Calculated properties

Task: estimate the r²SCAN result for a Cd_V center in V2SiO5 (I4_1/amd) (1 in 8).
Answer: substitutional energy 3.1 eV

Task: estimate the PBEsol result for a Mg_Mo center in δ1-MoN (1 in 27) (remark: doubtful).
Answer: substitutional energy -1.4 eV

Task: estimate the PBEsol result for an Al_Sn center in ZnSnAsSb (I2_12_12_1) (1 in 8).
Answer: substitutional energy -0.2 eV

Q: What does SOGGA give for a Pd_Au center (next to 2 Au and 10 Cu) in intermetallic Au3Cu13 (Amm2) (1 in 6)?
A: The substitutional energy is -0.3 eV.

Task: estimate the HSE06 result for Ni substituting for Au (site 2 of 2) in Au3Cu (Pmmn) (1 in 24) (remark: doubtful: it includes the strain energy of another functional's geometry).
Answer: substitutional energy 0.5 eV

Task: estimate the r²SCAN result for a Sb_S center (site 4 of 7) in NbW3S7Se (Cm) (1 in 14) (remark: doubtful: it includes the strain energy of another functional's geometry).
Answer: substitutional energy 2.6 eV

Q: What does vdW-DF-cx give for a Ti_Ge center in GeSb2Te4 (R3m) (1 in 7) (remark: doubtful: it includes the strain energy of another functional's geometry)?
A: The substitutional energy is -0.2 eV.

Q: What does r²SCAN+rVV10 give for a vanadium-for-Fe substitution in intermetallic FePt3 (P4/mmm) (1 in 8) (remark: doubtful)?
A: The substitutional energy is -1.0 eV.

Task: estimate the r²SCAN result for a Co_Ni center in nickel aluminum germanide NiAlGe (F-43m) (1 in 8).
Answer: substitutional energy 0.6 eV

Q: What does r²SCAN give for a Lu_La center in lanthanum platinum gallium silicide La2Pt3GaSi4 (C222) (1 in 6)?
A: The substitutional energy is 0.9 eV.

Q: What does LDA give for a Hf_Nb center (6-fold site) in barium niobium oxide Ba2Nb2O7 (Cmc2_1) (1 in 8) (remark: doubtful: it includes the strain energy of another functional's geometry)?
A: The substitutional energy is 0.4 eV.

Task: estimate the PET-OMat-S (machine-learned potential) result for an Al_Hg center in beryllium mercury sulfide BeHgS2 (P-4m2) (1 in 8).
Answer: substitutional energy -1.7 eV

Task: estimate the PBEsol result for a Zr_V center in rhombohedral V2O3 (1 in 16) (remark: doubtful).
Answer: substitutional energy -1.4 eV

Q: What does r²SCAN give for a Hf_Al center in gahnite (ZnAl2O4) (1 in 16) (remark: doubtful)?
A: The substitutional energy is 2.7 eV.

Task: estimate the HSE06 result for Nb substituting for Ti (site 4 of 4) in Ti8CN4 (P-4m2) (1 in 16).
Answer: substitutional energy 0.6 eV

Task: estimate the HSE06 result for a Ge_Si center (5-fold site) in lanthanum iron silicide LaFeSi2 (Cmcm) (1 in 16) (remark: doubtful: it includes the strain energy of another functional's geometry).
Answer: substitutional energy 0.5 eV

Q: What does HSE06 give for a Ge_In center (site 1 of 2) in magnesium indium selenide MgIn2Se4 (I-4) (1 in 10) (remark: doubtful: it includes the strain energy of another functional's geometry)?
A: The substitutional energy is 1.9 eV.

Task: estimate the r²SCAN result for an Ag_Ni center in intermetallic Ti2Ni2Al (P4/mbm) (1 in 12).
Answer: substitutional energy 1.5 eV

Task: estimate the LDA result for an Au_Pt center in rubidium platinum hydride Rb3PtH5 (P4/mbm) (1 in 4) (remark: doubtful: it includes the strain energy of another functional's geometry).
Answer: substitutional energy 2.2 eV

Task: estimate the PET-MAD-S 1.6 (machine-learned potential) result for a Ca_Mg center in magnesium nickel phosphide MgNiP (P4/nmm) (1 in 16).
Answer: substitutional energy -0.6 eV

Q: What does rVV10 give for an As_Te center (next to 1 Hg and 3 Zn) in ordered Hg0.5Zn0.5S0.5Te0.5 (P2) (1 in 6)?
A: The substitutional energy is 0.9 eV.

Q: What does HSE06 give for a Cu_Sn center in intermetallic Ti3Sn (Pm-3m) (1 in 8)?
A: The substitutional energy is 1.7 eV.

Task: estimate the r²SCAN+D3(BJ) result for a Na_Sn center in calcium tin oxide Ca2SnO4 (Pbam) (1 in 4).
Answer: substitutional energy 7.0 eV

Q: What does r²SCAN give for Al substituting for Si (site 5 of 5) in Si5C7 (Pm) (1 in 20) (remark: doubtful)?
A: The substitutional energy is 1.2 eV.

Task: estimate the r²SCAN+rVV10 result for Te substituting for Si in beta-MoSi2 (P6222) (1 in 18).
Answer: substitutional energy 4.5 eV

Task: estimate the HSE06 result for Ag substituting for In in Pt7In (Fm-3m) (1 in 4) (remark: doubtful).
Answer: substitutional energy 1.7 eV

Q: What does PBEsol give for a Co_V center in L10 VIr (P4/mmm) (1 in 16)?
A: The substitutional energy is 0.6 eV.

Q: What does r²SCAN give for an I_Se center in NiAs-type TiSe (1 in 18)?
A: The substitutional energy is 2.3 eV.

Q: What does PET-OMat-S (machine-learned potential) give for Pt substituting for Fe (next to 12 Ni) in MnFe3Ni8 (F222) (1 in 9)?
A: The substitutional energy is -0.1 eV.

Q: What does r²SCAN give for a Lu_La center in LaInOSe2 (Aem2) (1 in 8)?
A: The substitutional energy is 0.7 eV.

Q: What does MACE-MPA-0 (machine-learned potential) give for Zn substituting for In in In2CuMnS4 (I-42m) (1 in 8)?
A: The substitutional energy is -1.1 eV.

Q: What does LDA give for N substituting for O in tetragonal YOCl (P4/nmm) (1 in 8) (remark: doubtful: it includes the strain energy of another functional's geometry)?
A: The substitutional energy is 5.9 eV.